DFT results

Au3AgZn4 (R-3m), (11-20) surface plane, 6.6 Å thick film | WC | mean density of states in a window of roughly ±0.2 eV centred on EF: 0.285 states/eV per atom
Pd2AsTe, (11-20) thin film, ≈8 Å thick, Te → Se substitution at the outermost Te sites | PBEsol (remark: doubtful) | mean density of states in a window of roughly ±0.2 eV centred on EF: 0.451 states/eV per atom
YInBi2 (P4/mmm) | r2SCAN+rVV10 | mean density of states in a window of roughly ±0.2 eV centred on EF: 0.480 states/eV per atom | average vF: 7.256 10⁵ m/s
CaScTaIr2 (I-4m2) | PBEsol | mean density of states in a window of roughly ±0.2 eV centred on EF: 0.699 states/eV per atom | Hill-averaged shear modulus GH: 36.07 GPa | Hill Young's modulus EH: 99.37 GPa | stiffness matrix element C11: 163.7 GPa | stiffness matrix element C12: 120.3 GPa | stiffness matrix element C13: 110.3 GPa
HfVGe (P4/nmm), (001) surface, 7.2 Å film | MS0 | mean density of states in a window of roughly ±0.2 eV centred on EF: 1.418 states/eV per atom
Ni4Au2Sn7 (C2/m), (001) surface plane, 8.2 Å thick film | r2SCAN | mean density of states in a window of roughly ±0.2 eV centred on EF: 0.576 states/eV per atom
W6Ni7 (R-3m), (10-11) surface plane, 8.0 Å thick film | vdW-DF3-opt1 | mean density of states in a window of roughly ±0.2 eV centred on EF: 1.111 states/eV per atom
ScAu5, (010) thin film, ≈8 Å thick, Au → Cu substitution at the outermost Au sites | r2SCAN (remark: doubtful) | mean density of states in a window of roughly ±0.2 eV centred on EF: 0.479 states/eV per atom